First-principles data

HSE06 predicts that the TiRbSe₂ (001) surface (C2/c) (8.3 Å film) has an E_surf of 0.54 J/m². PBEsol gives Al₅TiRh₂Cu₄ (I4/mmm) a ΔEf of -0.52 eV atom⁻¹. r2SCAN gives the GaInSc₃N₅ (010) surface (Imm2) (9.0 Å film) an electron affinity χ of 2.81 eV. r2SCAN gives the CuNb₂CS₂ (112̄0) surface (P3m1) (10.0 Å film) a near-Fermi-level density of states (DOS, window half-width ≈ 0.2 eV) of 0.328 states/eV per atom. r2SCAN predicts that GaCu₂Mn (P4/mmm) has a near-Fermi-level density of states (DOS, window half-width ≈ 0.4 eV) of 0.363 states/eV per atom and a maximum atom-resolved spin moment of 3.632 μB. PBEsol predicts that the point defect V_Ge× (site 2 of 2) in Sn₅Ge₂Si₃ (Imm2) (30-atom cell, from the pure elements) has a ΔEf of 1.66 eV. PET-MAD-S 1.6 (machine-learned potential) gives Cs2BaI4 (C2/m) a ΔEf of -2.05 eV atom⁻¹. r2SCAN predicts that the point defect Au_Ag in In₂AgSc₃ (P3̄m1) (1 in 6) has a lattice parameter along the a axis of 4.960 Å, a c-axis lattice parameter of 12.17 Å, a mean dopant–neighbour distance over the 14 closest atoms of 3.233 Å and an atomic volume change ΔΩ/Ω0 of -0.177 %. HSE06 predicts that Ru₅NiCo₂Ge₂Si₆ (P1) (remark: doubtful) has a calculated VBM–CBM gap of 0.29 eV. r2SCAN gives Mn₂Ca₃O₇ (Cmc2₁) (remark: not the ground state) a maximum atom-resolved spin moment of 2.585 μB. LDA predicts that γ-CuTi-type AgTi has a near-Fermi-level density of states (DOS, window half-width ≈ 0.4 eV) of 0.622 states/eV per atom. PBEsol gives ReB2-type ruthenium diboride a near-Fermi-level density of states (DOS, window half-width ≈ 0.2 eV) of 0.369 states/eV per atom. PBEsol gives ZnPt₅Rh₄ (P4/mmm) a near-Fermi-level density of states (DOS, window half-width ≈ 0.2 eV) of 1.478 states/eV per atom. LDA predicts that Ag₄CoSc₅ (P4/mmm) (remark: doubtful: it includes the strain energy of another functional's geometry) has a ΔEf of -0.31 eV atom⁻¹. HSE06 predicts that LaYRu2Pb2Si2 (P-1) has a near-Fermi-level density of states (DOS, window half-width ≈ 0.4 eV) of 0.296 states/eV per atom and an energy of mixing ΔE_mix (reference states: LaRuPbSi and YRuPbSi, both in space group P21/m) of 7.892 meV atom⁻¹. PBEsol predicts that Mo₆Nb₂Ti (P1̄) has a bulk modulus of 238 GPa.